Simulation summary

PBE0-D3(BJ)//ωB97X-D3(BJ) predicts that gaseous IrBr2⁺ (quintet, cation of: iridium dibromide) (remark: the singlet is spin-contaminated, so the true gap may differ much; a ground state's spin is unsure) has a relative electronic energy of the singlet (quintet = 0) of 0.40 eV. DD-PBE0 on r2SCAN+rVV10 geometries predicts that CaGeO3 perovskite in Pnma has a calculated band-gap energy of 4.48 eV. CCSD(T)//ωB97X-D3(BJ) predicts that the gas-phase electron-impact dissociative ionization e + HONO → N(OH)⁺ + O + 2e (parent molecule: nitrous acid) has a reaction threshold energy from thermochemistry at 0 K of 15.19 eV. RPBE + dilute-defect thermodynamics with r2SCAN vibrations predicts that interstitial Si in NiSi in Pnma (in an open site, not as a dumbbell, lowest such form found) (remark: not checked against measurements) has a base-10 logarithm of the equilibrium number of defects per lattice site at 400 °C in the stoichiometric compound of -21.3, a log10 c_eq (per lattice site) at 400 °C, Ni-rich by 0.2 at.% of -25.9 and a log10 c_eq (per lattice site) at 400 °C, Si-rich by 0.2 at.% of -16.0. r2SCAN meta-GGA gives the Σ11 (332)[1-10] symmetric tilt grain boundary in rock-salt ZrN (remark: not checked against measurements; a lower structure may exist; the cut leaves faces that lie above the crystal's plain ones) a W_sep of 3.71 J/m². rev-vdW-DF2 gives Si-terminated NiSi2(111) with an adsorbed C atom a smallest bond length between C of the adsorbate and Si of the surface of 1.96 angstrom and a smallest bond length between C of the adsorbate and Ni of the surface of 2.03 angstrom. ωB97X-D3(BJ) gives gaseous CH2(SiCl3)2⁻ (doublet, anion of: bis(trichlorosilyl)methane) a lowest Hirshfeld (stockholder) charge at any one chlorine centre of -0.32 e, a max. Hirshfeld charge on one Cl atom of -0.10 e, a lowest Hirshfeld (stockholder) charge at any one silicon centre of 0.16 e, a max. Hirshfeld charge on one Si atom of 0.34 e, a Hirshfeld fragment charge q(CH2) of -0.24 e and a lowest Hirshfeld spin population (N_α − N_β) on one Cl atom of 0.00. r2SCAN meta-GGA gives ScSi (CrB-type) (110) plane, Si-terminated, no roughness or adsorbates (termination with the outermost layer 0.60 Å above the (Si) layer beneath it, primitive surface unit cell) (remark: not checked against measurements) an interband reflection probability of electrons of 0.04. r2SCAN meta-GGA gives the N-site vacancy at the screw-type threading dislocation with Burgers vector c in AlN (aluminum nitride) in P63mc (pure screw, b = [0001] along its own line, minimum-energy core found, single defect in a cell 10.0 Å long along the line) (remark: this method missed its lab check in Si) a defect–dislocation interaction energy at defect charge q = +1, with attraction counted as positive of 3.65 eV, a defect–dislocation interaction energy at defect charge q = 0, with attraction counted as positive of 4.55 eV and a defect–dislocation interaction energy at defect charge q = -1, with attraction counted as positive of 5.95 eV. ωB97M-V//ωB97X-D3(BJ) predicts that the gas-phase ion-pair formation e⁻ + ZnEt(NMe2) → Zn(NMe2)⁻ + C2H5⁺ + e⁻ (remark: not checked against measurements) has a reaction threshold energy from thermochemistry at 0 K of 9.56 eV. r2SCAN meta-GGA gives an O vacancy with added H near the interface of HfO2 on Si(001) (0.3 Å into the amorphous HfO2 from interface 1, the upper (001) face of Si against HfO2) (remark: one site in one model; the passivant doesn't stay bonded at the defect; its depth differs with its charge; not checked against measurements) a binding energy with respect to atomic H (positive = exothermic binding), q = +1 → +1 of 3.61 eV. rev-vdW-DF2 on r2SCAN+rVV10 geometries gives 1T-HfS2 monolayer, free-standing, with one top-side S point vacancy and one Ti atom (remark: the same calculation in r2SCAN+rVV10 missed its lab check; a site away from the opening is lower) an adsorption energy at the most stable site, relative to the isolated atom (positive = bound) of 4.96 eV and an energy relative to an adatom on the pristine sheet at its deepest site of -0.26 eV. r2SCAN+rVV10 gives distorted cubic TaN(100), bare, with adsorbed NH2 (molecularly adsorbed at 0.65 per nm²) (remark: the thin slab distorts; the surface is metastable, as it has a lower form) a distortion energy of the surface on adsorption of 0.66 eV, an E_def(adsorbate) of 0.03 eV, an interaction term of the adsorption energy, with adsorbate and surface in their deformed geometries of -4.42 eV, a nonlocal dispersion contribution to the adsorption energy of -0.15 eV, a ΔZPE_ads of 0.21 eV and a highest adsorbate harmonic frequency of 3555 1/cm. ωB97M-V//r2SCAN+rVV10 gives the reaction O-H* + Ir(acac)3 → O-Ir(acac)2* + Hacac (first ligand exchange) on hydroxylated HfO2 (monoclinic) (-111), 2.3 terminal + 2.3 bridging OH/nm^2 (1.31 nm² supercell) (remark: not checked against measurements; a structure isn't fully relaxed; that state lies past the path's highest saddle) an adsorption energy before reaction, E(adsorbed) − E(separated) of -2.44 eV. r2SCAN+rVV10 gives tBuNH2 adsorbed on Si(100)-(2×1), with one H on each dimer atom (molecularly adsorbed at 0.85 per nm²) a distortion energy of the surface on adsorption of 0.01 eV, an E_def(adsorbate) of 0.00 eV, an interaction term of the adsorption energy, with adsorbate and surface in their deformed geometries of -0.33 eV and a nonlocal dispersion contribution to the adsorption energy of -0.20 eV. r2SCAN+rVV10 gives cerium-doped Hf0.5Zr0.5O2 in the polar Pca2_1 phase, Ce on 6.25% of cation sites (polar-phase (001) in-plane lattice, ε_∥ = 0%, this phase in its lowest-energy epitaxial orientation, single quasirandom Hf15Zr15Ce2O64 supercell) an effective CN of O of 3.4 and a mean bond distance of O to its bonded neighbours of 2.145 angstrom. rev-vdW-DF2 predicts that the reaction Al(N(CH3)2)3F* → Al(N(CH3)2)3* + F* on Al/Ir-terminated IrAl(110) (remark: this method missed its lab check) has an activation energy (E_a) relative to the adsorbed reactant state of 0.95 eV. HISS gives an Y-for-Si substitution in zinc-blende SiGe (chemically ordered alloy, total spin moment of 1 μ_B in the 0 charge state and 0 μ_B in the -1 charge state) (remark: this method missed its lab check) an ε(-1/0) − E_v of 0.59 eV and an E_c − ε(-1/0) of 0.76 eV. LAK ΔSCF on r2SCAN geometries gives an O atom (neighbours Ga at 1.87 Å (which has 4 O), Ga at 1.91 Å (3 O), In at 2.12 Å (5 O); 3.0 Å from the defect) at an O vacancy (charge 0; the missing O was bonded to 1 In, 1 Ga and 1 Zn; nearest metals Ga at 1.5 Å, Zn at 1.7 Å, In at 2.1 Å, Ga at 2.8 Å and Ga at 3.3 Å) in a-InGaZnO4 (low density, 5.53 g/cc) (remark: not checked against measurements; a learned potential made the glass) an O 1s chemical shift in binding energy, referenced to the average of all O sites in the defect-free film of 0.59 eV. a mean-field microkinetic model on RPBE//rev-vdW-DF2 (worse than guessing on published processes) predicts that the Mo(PhMe)2/purge/H2O2/purge recipe for thermal ALD of Mo on Mo(110) (doses: 10 Pa for 2 s then 100 Pa for 10 s, with 5 s purges) (remark: this model missed its lab check; depends on steps whose barriers are unknown; the model has no sink for the precursor's carbon, so any that stays limits growth; saturation is unsure, as dense layers rebuild the surface; no growth of Mo; that may be false, as this functional puts deposition too far uphill) has a net GPC (Mo, 400 °C) of 0.015 atoms/nm². DD-PBE0 gives nitrogen incorporated in place of oxygen in an amorphous Ga-Zn-O network (Ga-to-Zn ratio of 5 to 1) (O site, first coordination shell in the undefected structure: 3 Ga at 1.86, 1.89, 1.98 Å) (remark: a learned potential made the glass; not checked against measurements, and a related check on crystals missed; a single hole may be bound too weakly; one site in one model; may include the glass's own relaxation) an E_c − ε(0/+1) of 2.55 eV, an E_c − ε(-1/0) of 2.10 eV, an ε(0/+1) − E_v of 2.10 eV and an ε(-1/0) − E_v of 2.55 eV. HSE06 on r2SCAN+rVV10 geometries gives O-deficient, Ga-doped monoclinic Hf0.5Zr0.5O2 (P21/c), 6.25% of cation sites holding Ga and 1.56% of O sites empty for charge neutrality (polar-phase (001) in-plane lattice, ε_∥ = -2%, this phase in its lowest-energy epitaxial orientation, single quasirandom Hf15Zr15Ga2O63 supercell) (remark: not checked against measurements) an energy relative to the polar orthorhombic Pca2_1 film of -49.2 meV per formula unit. HSE06 hybrid DFT gives a defect pair of a Mg-for-Al substitution and an O vacancy in α-Al2O3 in R-3c (charge 0, spin 1/2, about C1 symmetry, nucleus: Al with 5 O at 1.84 to 1.96 Å, with the most spin) a ²⁷Al quadrupolar coupling constant of 5.80 MHz, a η_Q of 0.35, a net unpaired spin inside the atomic Voronoi polyhedron of 0.254 electrons, a s-projected spin magnetization within the atom's PAW sphere of 0.022 electrons, a spin-up minus spin-down p occupation in the atom's PAW sphere of 0.036 electrons and a d contribution to the site's PAW-sphere spin magnetisation of 0.012 electrons. r2SCAN+rVV10 predicts that B-substituted wurtzite GaN (16.7% cation-site substitution) ((0001)-oriented film at +3% biaxial strain, single Ga40B8N48 special quasirandom structure) has a unit-cell volume per cation site of 21.43 Å3, a c/a ratio of 1.565, a mean internal coordinate u of 0.3799 and an average in-plane normal stress, (σ_1 + σ_2)/2, tension positive of 10.5 GPa.